Within DFT (r2SCAN), BaPdTe [No. 194] is found to have a net magnetization of 0.00 μB/atom. Within hybrid DFT (HSE06), Rb2HgSiTe4 [No. 121] is found to have a net magnetization of 0.00 μB/atom. Eu3O3Br2 [No. 129] was studied in DFT (PBE), where its net magnetization equals 2.38 μB/atom. Within DFT (r2SCAN), Fe4H [No. 121] is found to have a net magnetization of 2.03 μB/atom.